surface with Miller indices (101) of HfO₂ in its monoclinic P21/c structure, with water at a chemical potential of -1.5 eV from a free molecule's energy at 0 K, lowest termination found by r2SCAN+rVV10 (remark: not checked against measurements) → water coverage 4.9 H2O per nm²